First-principles data

We ran mBEEF on LaCoAgSi2 (F222) (remark: doubtful: it includes the strain energy of another functional's geometry) and found that its alloy formation enthalpy from the I4/mmm parent compounds LaAg2Si2 and LaCo2Si2 is 54.07 meV atom⁻¹.
When La2Co3AgSi4 (C222) is calculated with PBEsol (remark: doubtful: the cell and its end members may not have kept one structure), the alloy formation enthalpy from the I4/mmm parent compounds LaAg2Si2 and LaCo2Si2 is 76.86 meV atom⁻¹.